Simulation summary

We ran transition-state theory on rev-vdW-DF2//r²SCAN+rVV10 on the reaction O-H* + HfCl4 → O-HfCl3* + HCl at a full inhibitor layer of butanethiol (bound by BuSH → C4H9S* + H*; 0.7 per nm²) on a-SiO2 in the dried state (surface concentration of free OH: 1.4/nm²) with Si sites that are strained and exposed (surface cell area 1.45 nm², p = 10 Pa) (remark: not checked against measurements; one patch of a glass that a learned potential made; the slab has a lower form; with estimated vibrations) and found that its log₁₀ of the net reaction rate per surface site (s⁻¹) at 150 °C, side reactions ignored is 1.6, its log₁₀ of the net reaction rate per surface site (s⁻¹) at 250 °C, side reactions ignored is 1.2 and its log₁₀ of the net reaction rate per surface site (s⁻¹) at 350 °C, side reactions ignored is 0.9.